First-principles data

r²SCAN ΔSCF predicts that the N_O–Sr_Hf center in monoclinic hafnium oxide (No. 14) (charge +3, on the O site with 3 Hf at 2.04 to 2.14 Å, atom: O with 1 N at 1.27 Å, 2 Hf at 2.24 to 2.63 Å and 1 Sr at 2.40 Å, 1.3 Å from the defect) (remark: such values missed their lab check; less sure, as charge may have moved towards the hole) has an O 1s XPS chemical shift vs. the equivalent site in the defect-free crystal of 4.56 eV, an O 1s core-level shift with respect to the site-averaged pristine bulk value of 4.31 eV and a final-state contribution to the O 1s core-level shift relative to the same site in the perfect crystal of -0.18 eV.
r²SCAN ΔSCF on HSE06 geometries gives an O atom (bonded to 4 Hf at 2.09 to 2.26 Å; 2.5 Å from the defect's centre; 3.9 Å into the amorphous HfO2 from the interface) at an O vacancy (charge 0; 5.3 Å into the amorphous HfO2 from the interface) in a stack of HfO2-on-silicon system with (001) substrate orientation (remark: atoms' shifts narrowly missed their lab check; one small model of the interface) an EB(O 1s, with defect) − EB(O 1s, same atom without defect) of 0.05 eV.
PBEsol ΔSCF on r²SCAN geometries gives the La_Zr–Si_Hf center in ordered Hf0.5Zr0.5O2 (No. 7) (polar orthorhombic phase, Hf and Zr in alternate (001) planes, charge -1, atom: O with 1 Si at 1.65 Å, 1 Zr at 2.19 Å and 1 La at 2.40 Å, 1.7 Å from the defect) (remark: such values missed their lab check) an O 1s XPS chemical shift vs. the equivalent site in the defect-free crystal of 0.36 eV and an O 1s core-level shift with respect to the site-averaged pristine bulk value of 0.14 eV.
HSE06 ΔSCF on r²SCAN geometries predicts that an O atom (neighbours Zn at 1.94 Å (which has 3 O), Zn at 1.96 Å (4 O), Zn at 2.01 Å (4 O), Zn at 2.03 Å (4 O); 2.75 Å from the defect) at an O vacancy holding one H (charge -1; as H on metal; the missing O was bonded to 5 Zn; nearest metals Zn at 2.0 Å, Zn at 2.0 Å, Zn at 2.2 Å, Zn at 2.4 Å and Zn at 2.5 Å) in a-GaZnO (Ga:Zn = 1:5) (remark: not checked against measurements; a learned potential made the glass; it may ionize in a larger cell; metals trap two of the electrons, and in HSE06 such forms are almost never as stable as charge +1; without the cell's charged background, about 0.2 eV higher per unit of positive charge) has an O 1s BE shift vs. mean O BE of the defect-free film of -0.14 eV.
HSE06 ΔSCF on r²SCAN+rVV10 geometries predicts that an O atom (in C4FeO4; bonded to C; O-C 1.15 Å; one of 2 alike) of the adsorbed product of the step Fe(CO)5 → Fe(CO)4* + CO on α-cristobalite SiO2(101) slab with single (Q3) silanols at a coverage of 4.9 nm⁻² (0.61 nm⁻² coverage) (remark: not checked against measurements; the product may have lower forms; less sure, as electrons probably drifted into a level that the hole pulls down) has a core-level O 1s binding-energy shift relative to O bonded to C in gaseous Fe(CO)5, a mean over 5 such atoms of -1.51 eV.
LAK ΔSCF on r²SCAN geometries predicts that an O atom (of a hydroxyl; neighbours Ga at 1.90 Å (which has 4 O), Ga at 1.93 Å (4 O); H at 1.000 Å; 1.0 Å from the defect) at interstitial H (charge +1; as a hydroxyl; nearest metals Ga at 2.4 Å, Zn at 2.5 Å, Ga at 2.5 Å, Ga at 2.6 Å and Zn at 3.3 Å) in a-GaZnO (Ga:Zn = 2:1) (remark: a learned potential made the glass; without the cell's charged background, about 0.2 eV higher per unit of positive charge) has an O 1s BE shift vs. mean O BE of the defect-free film of 2.03 eV.
r²SCAN ΔSCF on r²SCAN+rVV10 geometries gives an O atom (bonded to C, and to W of the surface) of intact adsorbed benzaldehyde on pristine tungsten (110) substrate (0.88 nm⁻² coverage) (remark: not checked against measurements) a core-level O 1s binding-energy shift (relative to O bonded to C in gaseous benzaldehyde, after adding the adsorbate-free surface's work function) of -1.45 eV, an initial-state part of the O 1s shift (relative to O bonded to C in gaseous benzaldehyde, after adding the adsorbate-free surface's work function) of 1.61 eV and a final-state (screening) part of the O 1s shift (relative to O bonded to C in gaseous benzaldehyde, after adding the adsorbate-free surface's work function) of -3.06 eV.
HSE06 ΔSCF on r²SCAN geometries gives Au_Zr in m-zirconia (charge -1, atom: O with 1 Au at 1.96 Å and 2 Zr at 2.05 to 2.22 Å, 2.0 Å from the defect) (remark: such values missed their lab check) an O 1s XPS chemical shift vs. the equivalent site in the defect-free crystal of 0.20 eV and an O 1s core-level shift with respect to the site-averaged pristine bulk value of -0.05 eV.
HSE06 ΔSCF on r²SCAN geometries gives the Zr_La–O_i center in A-lanthanum oxide (charge -1, atom: O with 1 Zr at 2.05 Å and 3 La at 2.49 to 2.57 Å, 2.0 Å from the defect) (remark: such values missed their lab check) an O 1s XPS chemical shift vs. the equivalent site in the defect-free crystal of 0.37 eV and an O 1s core-level shift with respect to the site-averaged pristine bulk value of 0.50 eV.
HSE06 ΔSCF on r²SCAN+rVV10 geometries predicts that a surface O atom (bonded to 2 Al, and to Hf of the adsorbate; level with the adsorbate-free surface's top heavy atom; one of 3 alike) beside the adsorbed product of the step O-H* + (O)2HfCl2* → (O)3HfCl* + HCl (earlier: HfCl4 binds at O-H and loses Cl as HCl, then the grafted group loses Cl as HCl to another O-H) on hydroxylated α-Al2O3(0001), with 15.3 bridging OH per nm² (coverage 0.73 per nm²) (remark: its lab check passed, but had no case like this; the product may have lower forms) has an O 1s binding energy shift relative to the substrate peak of 0.18 eV.
r²SCAN ΔSCF gives an O atom (bonded to 3 Hf at 2.04 to 2.13 Å; 2.0 Å from the defect's centre; 3.5 Å into the amorphous HfO2 from the electrode's outer plane) at interstitial H (1.6 Å into the amorphous HfO2 from the electrode's outer plane) in a stack of amorphous HfO2 between TiN(001) electrodes (remark: atoms' shifts narrowly missed their lab check; one small model of the interface; the stack has a lower, rebuilt form; includes a wider rearrangement of the stack; atoms move off their sites) an EB(O 1s, with defect) − EB(O 1s, same atom without defect) of -0.08 eV.
r²SCAN ΔSCF gives an O atom (neighbours Ga at 1.85 Å (which has 4 O), In at 2.22 Å (6 O), In at 2.33 Å (6 O), In at 2.38 Å (6 O)) in amorphous In-Ga oxide (In:Ga = 2:1) (defect-free, quenched sample 7) (remark: not checked against measurements; a learned potential made the glass) an O 1s BE shift vs. mean O BE of the defect-free film of 0.54 eV.